At the PBEsol level, Ir₃Co (space group C2/m, No. 12) (spins 120° spiral) (remark: doubtful) shows a ΔE with respect to the parallel-spin start of 31.50 meV per Co atom.